Calculations on WBr₄⁻(g) → WBr₃(g) + Br⁻(g) with ωB97M-V//ωB97X-D3(BJ) (remark: not checked against measurements) yield a dissociation energy at 0 K of 2.38 eV.
With ωB97M-V//ωB97X-D3(BJ), we obtain for GeF(NH₂)⁻(g) → Ge(NH₂)⁻(g) + F(g) (remark: not checked against measurements) a dissociation energy at 0 K of 5.45 eV.